{"compound": "AlH(acac) fragment on mixed-terminated (Al/Ir) IrAl(110)", "system": "acac: acetylacetonate", "method": "rev-vdW-DF2", "remark": "a bond is so stretched that an adsorbate may be little more than its pieces", "shortest bond from adsorbate Al to surface Ir [Å]": 2.39, "shortest bond from adsorbate Al to surface Al [Å]": 2.96, "shortest bond from adsorbate H to surface Ir [Å]": 1.64, "longest C-C bond length within the adsorbate [Å]": 1.49, "Al-O bond length within the adsorbate [Å]": 1.83, "C-O bond length within the adsorbate [Å]": 1.30}
{"compound": "Al(Me-amd) adsorbed on Ir(111)", "system": "Me-amd: N,N'-dimethylacetamidinate", "method": "rev-vdW-DF2", "shortest bond from adsorbate Al to surface Ir [Å]": 2.46, "Al-N bond length within the adsorbate [Å]": 1.92, "longest C-N bond length within the adsorbate [Å]": 1.45, "Al-C bond length within the adsorbate [Å]": 2.34, "C-C bond length within the adsorbate [Å]": 1.49}